## amorphous SiO₂ surface with 4.1 fluorine atoms per square nanometer, etch step (*O)3SiF + HF(g) + HF(g) → (*O)2SiF2 + *OH + HF(g) (HF breaking the Si-O back bond, with a second HF as the proton's relay), reacting Si: initial d(Si-F) = 1.56 Å, d(Si-O) = 1.61, 1.62, 1.64 Å, 1.64 Å bond broken, 1.45 nm² supercell
r2SCAN+rVV10 results
remark: one patch of a glass that a learned potential made; one site of one small amorphous model; the surface is metastable, as it has a lower form; charges from the smooth valence density
net atomic charge of the reacting O in the TS from Bader analysis: -1.56 e
net atomic charge of the reacting Si in the TS from Bader analysis: 3.27 e